When CN₁₁O₆Sc₁₈ (Pmm2) is calculated with r²SCAN, the B0 is 203 GPa.

We ran GGA-PBEsol on SiO₂ (silica) (Ia3̄d) and found that its B0 is 93 GPa. In the lab, SiO2 (amorphous) shows a bulk modulus of 36 GPa (293 K, vitreous silica aged at 1000 C).

We ran r²SCAN on CuRhSe4 (P21/c) and found that its B0 is 91 GPa.

When MgNi₃O₇ (P1̄) is calculated with r²SCAN, the B0 is 87 GPa.